Simulation summary

compound; space group; system; theory; result
Be3Ti; R-3m; uniaxial [11-20] strain of +2.4%; r2SCAN meta-GGA; magnetization M 0.23 Bohr magnetons per atom
LaYAl2O6; I-42m; -1.5% (001) biaxial strain, out-of-plane dimension fixed; r2SCAN meta-GGA; "nearest-neighbor distance averaged over all atoms 1.981 Å; minimum first-shell coordination distance d_min of Al 1.870 Å; maximum first-shell Al–neighbour separation r_max 1.887 Å"